Computed values

Compound	Space group	Case	Functional	Calculated band-gap energy [eV]
lacunar spinel AlV₄S₈	F-43m, cubic	r²SCAN-relaxed geometry	HSE	0.2